DFT results

According to PBEsol + non-self-consistent spin-orbit coupling on rescaled r2SCAN geometries, a free-standing 3.02 nm thick (111) film of W (space group Im-3m) (33 ML thick) has a density of states at the Fermi level of 0.436 states/(eV atom).
At the r2SCAN level, an O atom (bonded to 2 In and 2 Ga at 1.89 to 2.42 Å) in a-In–Ga–Zn–O with cation ratio In:Ga:Zn = 4:2:3 (pristine structure from quench run 4) (remark: such values missed their lab check; a learned potential made the glass) shows a quadrupole coupling C_Q of ¹⁷O of -2.11 MHz and a field-gradient asymmetry η of 0.66.
According to r2SCAN with a full core hole, an O atom (neighbours Ga at 1.88 Å (which has 4 O), In at 2.09 Å (5 O), In at 2.18 Å (6 O)) in a-In–Ga–Zn–O with cation ratio In:Ga:Zn = 2:2:1 (undefected host, quenched structure no. 1, broadening width 1 eV, energies corrected to reproduce the experimental peak in ZnO) (remark: not checked against measurements; a learned potential made the glass) has a peak cross-section of the O K-edge absorption (1st of 2 peaks) of 1.04 Mb and a peak cross-section of the O K-edge absorption (2nd of 2 peaks) of 0.94 Mb.
According to LDA, rock salt GaN with Si on 6.25% of the cation sites and compensating vacancies on 2.08% of the cation sites (stress-free, one quasi-random Ga44Si3N48 cell) (remark: the same calculation in r2SCAN+rVV10 missed its lab check) has an energy relative to the wurtzite phase of 808.2 meV per formula unit.
At the r2SCAN on r2SCAN+rVV10 geometries level, an O atom (in O2; bonded to O, and to Si of the surface) of reacted O2 (split into O (on N) and O (on Si)) on amorphous Si3N4 with 4.3 NH2 and 4.3 NH per nm² (coverage 0.86 per nm²) (remark: one small patch, and a learned potential made the glass; the surface is metastable, as it has a lower form; other products may be lower) shows a Bader charge of O (ground state) of -0.99 e.
According to BEEF-vdW on rev-vdW-DF2 geometries, an ordered monolayer of the sulfonic acid C4H10O3S (R-SO3H → RSO3* + H*, R = butyl, H* on a surface anion) on TiO2 (anatase, (101) surface, no adsorbates) (remark: this kind of calculation missed its lab check) has a packing density with the lowest energy per molecule (out of 2.58, 3.45 and 5.17) of 3.45 molecules/nm².
At the r2SCAN+rVV10 level, the reaction O-AlMe(OiPr)* + H2O + H2O → O-Al(OH)(OiPr)* + CH4 + H2O (co-reactant's ligand exchange; following O-H* + AlMe2(OiPr) → O-AlMe(OiPr)* + CH4; the grafted Al is bonded to one O and one OH of the surface) on hydroxylated α-cristobalite SiO2(101) with 4.9 single silanols per nm² (slab model with a 1.63 nm² lateral cell) shows a length of the new Al-O bond in the product of 1.73 Å.
At the LAK on r2SCAN geometries level, a Zn atom (bonded to 4 O; 2.72 Å from the defect) at an O vacancy holding one H (charge -1; as H on metal; the missing O was bonded to 1 In, 1 Ga and 1 Zn; nearest metals Ga at 1.8 Å, Zn at 2.1 Å, In at 2.6 Å, Zn at 2.7 Å and Zn at 3.3 Å) in amorphous-phase InGaZnO4 (remark: such values missed their lab check; a learned potential made the glass; it may ionize in a larger cell; metals trap two of the electrons, and in HSE06 such forms are almost never as stable as charge +1; includes a lasting rearrangement of the glass; the sign means little, as η is near 1) shows a quadrupole coupling C_Q of ⁶⁷Zn of -19.2 MHz.
At the scalar-relativistic r2SCAN level, a pair of neutral As and W atoms in vacuum (lowest-energy state found, with respect to the isolated atoms) (remark: not checked against measurements; lacks spin-orbit coupling, which matters here) shows an interaction energy (1.6 Å apart) of 9.621 eV, an interaction energy (1.8 Å apart) of 0.739 eV, an interaction energy (2 Å apart) of -2.620 eV and an interaction energy (2.2 Å apart) of -3.437 eV.
At the r2SCAN level, an O atom (bonded to 1 In, 1 Ga and 1 Zn; 2.60 Å from the defect) at interstitial H (charge +1; as a hydroxyl; nearest metals Ga at 2.4 Å, In at 2.7 Å, In at 2.8 Å, Ga at 2.9 Å and Zn at 3.0 Å) in a-In–Ga–Zn–O with cation ratio In:Ga:Zn = 2:1:1 (remark: such values missed their lab check; a learned potential made the glass) shows a quadrupole coupling C_Q of ¹⁷O of 5.72 MHz and a field-gradient asymmetry η of 0.60.
According to HSE06, N_O in amorphous In-Ga-Zn-O (In:Ga:Zn = 4:1:1) (site-averaged) (remark: a learned potential made the glass; not checked against measurements, and a related check on crystals missed; a single hole may be bound too weakly) has an effective correlation energy U of 0.08 eV.
At the PBEsol level, polar orthorhombic (Pca21) ZrO2 with uncompensated vacancies on 1.56% of the O sites ((111) film at +2% biaxial strain, Zr32O63 cell, single domain, axis 1 the long one and 3 along the polarization as counted from fluorite) (remark: not checked against measurements) shows a piezoelectric constant d33,f of a clamped film (along its normal) of -0.71 pm/V.
According to transition-state theory on rev-vdW-DF2//r2SCAN+rVV10, MoOCl4 adsorbed on a full inhibitor layer of acetic acid (bound by AcOH → C2H3O2* + ½ H2; 5.6 per nm²) on clean TiN(100) surface (1.78 nm² of surface per supercell) (remark: not checked against measurements; each molecule is taken to wait as the bound ion; the adsorbed precursor is ionized, so this holds only at about one per cell; with estimated vibrations) has a Arrhenius activation energy of molecular desorption (400 °C) of 1.57 eV, a log10 of the rate constant of molecular desorption in s⁻¹ (250 °C) of 1.4, a log10 of the rate constant of molecular desorption in s⁻¹ (400 °C) of 4.8 and a log10 of the rate constant of molecular desorption in s⁻¹ (550 °C) of 6.9.
According to optB88-vdW//rev-vdW-DF2, NH2* → NH* + H* on the Si-terminated C54-TiSi2(111) surface (remark: the same calculation in rev-vdW-DF2 missed its lab check) has an activation barrier from the adsorbed reactant of 1.13 eV.
According to transition-state theory on r2SCAN+rVV10, tetrakis(dimethylamido)zirconium adsorbed on bare Ru(0001) surface (1.01 nm² supercell, gas pressure 10 Pa) (remark: crowded by its periodic images) has a log10 of the equilibrium fractional coverage by the intact molecule, ignoring reactions (250 °C) of 0.0.
At the transition-state theory on optB88-vdW//r2SCAN+rVV10 level, the reaction O-H* + Hf(NMe2)4 → O-Hf(NMe2)3* + HNMe2 (Hf(NMe2)4 = tetrakis(dimethylamido)hafnium) at a full inhibitor layer of 3-hexyne (bound by hexyne + H* → C6H11*; 2.5 per nm²), less one molecule per cell, on amorphous HfO2 surface with an OH density of 6.7 nm⁻² (1.19 nm² supercell, gas pressure 10 Pa) (remark: not checked against measurements; one patch of a glass that a learned potential made; with estimated vibrations) shows a log10 of the net rate per site in s⁻¹, ignoring competing reactions (150 °C) of 3.9, a log10 of the net rate per site in s⁻¹, ignoring competing reactions (250 °C) of 2.2 and a log10 of the net rate per site in s⁻¹, ignoring competing reactions (350 °C) of 0.7.